Calculated properties

Compound; Space group; System; Method; Computed VBM–CBM gap [eV]
GeSb2Te4; R3m; sheet, 1 layer; HSE06; 0.7